Calculated properties

Ag6ZnSb (P-1)
functional: DFT-r2SCAN
interband ε2 (3 eV): 8.4
interband ε2 (5 eV): 3.9